Computed values

[MACE-MPA-0+D3(BJ) (machine-learned potential)] InSc₃Cd₂O₈ (R-3m): incompressibility = 140 GPa
[r2SCAN] InCu₄Fe (F-43m) (remark: not the ground state): incompressibility = 131 GPa